Crystal	Case	Functional	Remark	Result
(-111)-oriented monoclinic HfO2 with a hydroxylated surface holding 2.3 terminal OH, 2.3 bridged OH and 2.3 H2O per square nanometre	Al atom (in C2H6Al; bonded to 2 C, and to 2 O of the surface) of the adsorbed product of the step O-H* + AlMe3 → O-AlMe2* + CH4, 0.76 nm⁻² coverage	HSE06 ΔSCF on r²SCAN+rVV10 geometries	not checked against measurements; the product may have lower forms	Al 2p3/2 BE shift from Al bound to 3 C in gas-phase TMA -1.51 eV
bare NiAl(110)	surface Al atom (bonded to 6 Ni and 4 Al, and to Cl and W of the adsorbate; 0.1 Å above the adsorbate-free surface's top heavy atom) beside intact adsorbed WCl6, coverage 1.08 per nm²	PBEsol ΔSCF on r²SCAN+rVV10 geometries	its lab check passed, but had no case like this; partly dissociated, with a bond stretched by over 18%; may be in another magnetic state; at best metastable, as a reacted form is lower	ΔE_B(Al 2p3/2) relative to the substrate line 0.37 eV
AlN(10-10) with one NH2 on each surface Al atom and one H on each surface N atom	Al atom (in CH6AlN2; bonded to N and C, and to 2 N of the surface) of the adsorbed product of the step N-AlMe2* + N2H4 → N-AlMe(NHNH2)* + CH4 (earlier: AlMe3 monomer binds at N-H and loses Me as CH4), 1.08 nm⁻² coverage	r²SCAN ΔSCF on r²SCAN+rVV10 geometries	not checked against measurements; the product may have lower forms	Al 2p3/2 BE shift from Al bound to 3 C in gas-phase TMA -2.04 eV; initial state contribution to the Al 2p3/2 XPS shift relative to Al bonded to 3 C in trimethylaluminium vapour -0.58 eV; screening part of the Al 2p3/2 shift with respect to Al bonded to 3 C in gaseous trimethylaluminium -1.46 eV
W(110) surface with a 1/2 ML (2×1) oxygen overlayer in threefold sites	Al atom (in C2H6Al; bonded to 2 C, and to 2 O of the surface) of the adsorbed product of the step AlMe3 → AlMe2* + Me*, 0.88 nm⁻² coverage	RPBE ΔSCF on r²SCAN+rVV10 geometries	not checked against measurements; the product may have lower forms	core-level Al 2p3/2 binding-energy shift (relative to Al bonded to 3 C in gaseous AlMe3, after adding the adsorbate-free surface's work function) -1.01 eV
bare α-Al2O3 (0001) substrate	surface Al atom (bonded to 3 O, and to F of the adsorbate; 0.5 Å above the adsorbate-free surface's top heavy atom) beside the adsorbed product of the step WF5* → WF4* + F* (earlier: WF6 dissociates at its bond to F), 0.73 nm⁻² coverage	PBEsol ΔSCF on r²SCAN+rVV10 geometries	its lab check passed, but had no case like this; the product may have lower forms	ΔE_B(Al 2p3/2) relative to the substrate line -0.92 eV
bare (110) face of RuAl	surface Al atom (bonded to 6 Ru and 3 Al, and to Ru of the adsorbate; 0.2 Å below the adsorbate-free surface's top heavy atom; one of 2 alike) beside intact adsorbed (benzene)(1,3-cyclohexadiene)ruthenium, 1.00 nm⁻² coverage	r²SCAN ΔSCF on r²SCAN+rVV10 geometries	its lab check passed, but had no case like this; partly dissociated, with a bond stretched by over 18%; at best metastable, as a reacted form is lower	ΔE_B(Al 2p3/2) relative to the substrate line -0.12 eV; Al 2p3/2 BE shift from the substrate line (initial-state part only) 0.06 eV; Al 2p3/2 XPS shift due to final-state effects, measured from the substrate's own peak -0.18 eV